Calculated properties

zinc-blende boron nitride, under biaxial strain of +2% in the (001) plane by DFT-r2SCAN -> ΔE vs. the undeformed cell 12.63 meV atom⁻¹, average in-plane stress (σ_xx + σ_yy)/2 (tensile > 0) 17.13 GPa